DFT results

- SrAg2SnS3Se (P1): PBE0-1/3 calculated largest eigenvalue gap in the neighborhood of the Fermi level 2.289 eV, calculated E_gap (HOMO-LUMO) 2.289 eV
- monoclinic Cs2OsO2F4 (C2/m, #12), (010) face, 9.5 Å film: DFT-HSE06 calculated electronic band gap 2.69 eV
- tetragonal Zr2Ti2CrN5 (I4mm, #107), (110) face, 4.4 Å film: DFT-r2SCAN (remark: not the ground state) density of states N(E) averaged over approximately E_F ± 0.2 eV 0.414 states/eV per atom, spin polarisation in the vicinity of the Fermi level -6.14 %, largest atomic spin magnetic moment 2.834 μB
- monoclinic Ca2CdI6 (C2/m, #12): r2SCAN+D3(BJ) orientationally averaged effective hole mass (harmonic average) 0.745 mₑ
- tetragonal CuFeSe2 (copper iron selenide) (P-42m, #111): vdW-DF-cx largest atomic spin magnetic moment 3.189 μB
- orthorhombic CsI2Br (cesium bromodiiodide) (Pnma, #62): HISS+SOC calculated electronic band gap 3.15 eV
- monoclinic LiAuS2 (C2/m, #12), (100) face, 10.1 Å film: SCAN ionization potential 6.16 eV
- tetragonal ZnNi2Se4 (I4_1/amd, #141), In_Zn center, 1 in 4: DFT-r2SCAN substitution energy E_sub 0.31 eV
- tetragonal AgCuHgGeTe4 (I-4, #82), Na_Hg center, 1 in 5: r2SCAN+D3(BJ)-ATM+SOC (remark: doubtful: it includes the strain energy of another functional's geometry) substitution energy E_sub -1.04 eV
- monoclinic Ca2Fe3RuSi2P2 (C2, #5): DFT-PBEsol enthalpy of formation -0.77 eV per atom
- orthorhombic NaCaVO4 (Cmcm, #63), Mo_V center, 1 in 4: DFT-r2SCAN (remark: doubtful) largest atomic spin magnetic moment 0.491 μB
- trigonal PbSnS2 (P3m1, #156): r2SCAN+rVV10 unit cell dimension a 3.986 Å, c lattice constant 7.792 Å
- hexagonal CaLaPd4Ga2 (P-6m2, #187): PET-OMAD-S (machine-learned potential) lowest optical-branch frequency at the BZ center (negative for an imaginary mode) 48.54 cm⁻¹
- cubic FrCdCl3 (Pm-3m, #221), Li_Cd center, 1 in 8: DFT-PBEsol largest atomic spin magnetic moment 0.043 μB
- monoclinic AgSbSe3 (C2/m, #12): r2SCAN+D3(BJ) density of states N(E) averaged over approximately E_F ± 0.4 eV 0.419 states/eV per atom
- AsP, Ge_As center in a sheet, 12.5% Ge: DFT (LDA) ionization potential 5.34 eV